DFT results

Calculations on pyridine adsorbed on bare bixbyite In2O3(111) (associative (non-dissociative) adsorption at 0.56 nm⁻²) with r²SCAN+rVV10 yield a ΔE_ads (negative means binding) of -1.40 eV. Calculations on MoCl₅ adsorbed on H-terminated Si(100)-(2×1) with one H per dimer atom (associative (non-dissociative) adsorption at 0.85 nm⁻²) with RPBE-D3//r²SCAN+rVV10 (remark: not checked against measurements; the gap nearly closes, so it's sensitive to the cell and method) yield a ΔE_ads (negative means binding) of -0.73 eV. With RPA+rSE@PBEsol//r²SCAN+rVV10, we obtain for HCl adsorbed on hydroxylated monoclinic HfO2(-111), with 2.3 terminal OH, 2.3 bridging OH and 2.3 H2O per nm² (coverage 0.76 per nm², intact) (remark: not checked against measurements; at best metastable, as a reacted form is lower in r2SCAN+rVV10) a ΔE_ads (negative means binding) of -0.32 eV. Calculations on Al(CH₃)₂Cl on Al/Ni-terminated NiAl(110) with 12.8 preadsorbed Al atoms/nm² (lateral cell area: 0.94 nm²) with optB88-vdW//rev-vdW-DF2 (remark: the same calculation in rev-vdW-DF2 missed its lab check on clean surfaces) yield a binding energy to the surface (negative if bound) of -1.27 eV and an adsorption energy difference from the bare surface (positive if weaker) of -0.06 eV. With rev-vdW-DF2, we obtain for cyclo[CH(SiCl₃)CHCHCHCH]* on Si-terminated NbSi₂(101̄2) (remark: this method missed its lab check) a binding energy to the surface (negative if bound) of -1.38 eV and a formation energy with HCl(g), SiH₄(g), CH₄(g) and H₂(g) as reference species of 2.05 eV. With rev-vdW-DF2//r²SCAN+rVV10, we obtain for SiMe3(OH) adsorbed on α-cristobalite SiO2(101) with 2.4 OSiMe3 and 2.4 OH per nm² (associative (non-dissociative) adsorption at 0.61 nm⁻²) (remark: not checked against measurements; distant slab atoms move, so it may depend on the cell's size; one of several forms of this termination) a ΔE_ads (negative means binding) of -0.57 eV. With ωB97M-V//r²SCAN+rVV10, we obtain for CH₄/GaN(0001) with NH₂ and NH₃ on the top-layer Ga atoms in a 3:1 ratio (associative (non-dissociative) adsorption at 0.95 nm⁻²) (remark: not checked against measurements; the slab has an unscreened polarization field) a ΔE_ads (negative means binding) of -0.15 eV. With HSE06-D3//r²SCAN+rVV10, we obtain for AlHMe2 adsorbed on fluorinated α-Al2O3(0001), with 15.3 bridging F per nm² (associative (non-dissociative) adsorption at 0.73 nm⁻²) (remark: not checked against measurements; counts from the monomer, though the vapour can be largely dimers) a ΔE_ads (negative means binding) of -0.46 eV. Calculations on Al(C2H5)Cl2 adsorbed on Al/Rh-terminated RhAl(110) with r²SCAN+rVV10//rev-vdW-DF2 (remark: the same calculation in rev-vdW-DF2 missed its lab check) yield a binding energy to the surface (negative if bound) of -2.20 eV and a ΔEf [Al(s), CH₄(g), HCl(g), H₂(g) reference] of -2.87 eV. With RPBE//rev-vdW-DF2, we obtain for surface-bound AlH₂Cl on aluminum-terminated Al₃Ti(110) (remark: the same calculation in rev-vdW-DF2 missed its lab check) a binding energy to the surface (negative if bound) of -1.42 eV and a ΔEf (vs. Al(s), HCl(g), H₂(g)) of -1.63 eV. Calculations on CH₃Cl* on Al/Ir-terminated IrAl(110) with rev-vdW-DF2 (remark: this method missed its lab check) yield a binding energy to the surface (negative if bound) of -0.43 eV and an energy of formation from CH₄(g), HCl(g) and H₂(g) of 0.42 eV. Calculations on MoF₅ on Mo(111) with r²SCAN+rVV10//rev-vdW-DF2 (remark: the same calculation in rev-vdW-DF2 missed its lab check; some starts fell apart, so it may be short-lived) yield a binding energy to the surface (negative if bound) of -5.63 eV and a ΔEf (vs. Mo(s), HF(g), H₂(g)) of -6.48 eV. With rev-vdW-DF2, we obtain for O2 adsorbed on Ir(111) precovered with 2.9 PF3 per nm² (1.03 nm² cell) (remark: this method missed its lab check on clean surfaces) a binding energy to the surface (negative if bound) of -1.55 eV and an adsorption energy difference from the bare surface (positive if weaker) of 0.04 eV. With ωB97M-V//r²SCAN+rVV10, we obtain for Si2Cl6 adsorbed on bare rutile SnO2(110) (coverage 0.78 per nm², intact) (remark: not checked against measurements; depends on the slab's thickness; at best metastable, as a reacted form is lower in r2SCAN+rVV10) a ΔE_ads (negative means binding) of -1.14 eV. Calculations on SiH₃ adsorbed on hydroxylated m-ZrO₂(1̄11), 4.5 bridging OH nm⁻² (associative (non-dissociative) adsorption at 0.75 nm⁻²) with r²SCAN+rVV10 (remark: not checked against measurements; a bond of the surface opens) yield a ΔE_ads (negative means binding) of -1.53 eV. With RPBE, we obtain for H₂O on the bare tantalum (110) surface (associative (non-dissociative) adsorption at 0.81 nm⁻²) (remark: the same calculation in r2SCAN+rVV10 missed its lab check; at best metastable, as a reacted form is lower in r2SCAN+rVV10) a ΔE_ads (negative means binding) of -0.27 eV. Calculations on tBuNH2 adsorbed on bare Ge(100), with buckled dimers (p(2×2)) (associative (non-dissociative) adsorption at 0.78 nm⁻²) with r²SCAN+rVV10 (remark: this method missed its lab check) yield a ΔE_ads (negative means binding) of -1.55 eV. With optB88-vdW//rev-vdW-DF2, we obtain for AlH₂F on W(110) (remark: the same calculation in rev-vdW-DF2 missed its lab check; some starts fell apart, so it may be short-lived) a binding energy to the surface (negative if bound) of -3.17 eV and a ΔEf (vs. Al(s), HF(g), H₂(g)) of -3.84 eV. Calculations on SiH₄ adsorbed on tetragonal MoSi₂(110) with mixed Mo/Si termination with RPBE//rev-vdW-DF2 (remark: the same calculation in rev-vdW-DF2 missed its lab check) yield a binding energy to the surface (negative if bound) of -0.62 eV. With r²SCAN+rVV10, we obtain for tricarbonyl(2,3-dimethylbutadiene)ruthenium adsorbed on Ru(0001), with a quarter layer of O in hcp hollows (2×2) (associative (non-dissociative) adsorption at 0.99 nm⁻²) (remark: not checked against measurements; at best metastable, as a reacted form is lower in r2SCAN+rVV10) a ΔE_ads (negative means binding) of -3.73 eV. With RPBE-D3//r²SCAN+rVV10, we obtain for atomic Cl adsorbed on bare diamond(100), with symmetric dimers (2×1) (coverage of 0.99 nm⁻²) (remark: the same calculation in r2SCAN+rVV10 missed its lab check) a ΔE_ads (negative means binding) of -3.03 eV and an adsorption energy E_ads, with ½ E(Cl₂) as the adsorbate reference of -1.74 eV. Calculations on HCHO on H-terminated Si₀.₅Ge₀.₅(100)-(2×1), with one H per dimer atom (associative (non-dissociative) adsorption at 0.82 nm⁻²) with RPBE-D3//r²SCAN+rVV10 (remark: not checked against measurements; one random arrangement of the alloy; at best metastable, as a reacted form is lower in r2SCAN+rVV10) yield a ΔE_ads (negative means binding) of -0.21 eV. Calculations on chd adsorbed on Ni(111) (chd: 1,3-cyclohexadiene) with optB88-vdW//rev-vdW-DF2 (remark: the same calculation in rev-vdW-DF2 missed its lab check) yield a binding energy to the surface (negative if bound) of -1.71 eV and a reaction energy of formation from gaseous CH₄ and gaseous H₂ of 4.79 eV. With RPBE//rev-vdW-DF2, we obtain for surface-bound TaF₄ on aluminum-terminated Al₃Ta(110) (remark: the same calculation in rev-vdW-DF2 missed its lab check) a binding energy to the surface (negative if bound) of -1.92 eV and a ΔEf (vs. Ta(s), HF(g), H₂(g)) of -4.95 eV.